gaseous TiCl3(dmae)⁻ (doublet, anion of: trichloro(2-dimethylaminoethoxo)titanium) was studied in ωB97X-D3(BJ), where its Hirshfeld spin population on the 2-dimethylaminoethoxo ligand equals 0.02.